orthorhombic RhIrO4 [No. 65] was studied in r2SCAN, where its bulk modulus K equals 277 GPa.
Li2MgCl4 [Imma] was studied in r²SCAN+rVV10, where its bulk modulus K equals 34 GPa.
Within r2SCAN, orthorhombic BeAl4P4Se [No. 31] is found to have a bulk modulus K of 87 GPa.
Within r²SCAN+rVV10, Li2CdAs4O12 [R-3] is found to have a bulk modulus K of 128 GPa.
Within r²SCAN+rVV10, orthorhombic AlSi7C7N [No. 31] is found to have a bulk modulus K of 227 GPa.
Within r²SCAN+rVV10, NaCl-type ZrP is found to have a bulk modulus K of 145 GPa.
Within r2SCAN, hexagonal PaFe4B [No. 191] is found to have a bulk modulus K of 166 GPa.
orthorhombic Co3AlSi5 [No. 44] was studied in r2SCAN, where its bulk modulus K equals 181 GPa.
Within r2SCAN, hexagonal KRh3O6 [No. 176] is found to have a bulk modulus K of 59 GPa.
Within r2SCAN, triclinic MnSc5Nb6O24 [No. 2] is found to have a bulk modulus K of 180 GPa.
Within r2SCAN, orthorhombic Na2ReN3 [No. 36] is found to have a bulk modulus K of 52 GPa.
Within r2SCAN, monoclinic ordered K0.25Na0.75GaTe2 [No. 4] is found to have a bulk modulus K of 20 GPa.
Within r²SCAN+rVV10, monoclinic ordered AgIn0.5Ga0.5TeSe [No. 5] is found to have a bulk modulus K of 50 GPa.
ilmenite-type ZnSnO3 [No. 148] was studied in r2SCAN, where its bulk modulus K equals 170 GPa.
tetragonal Mo2NiRu [No. 139] was studied in r2SCAN, where its bulk modulus K equals 279 GPa.
Within r2SCAN, hexagonal HfTi2C2Bi [No. 194] is found to have a bulk modulus K of 149 GPa.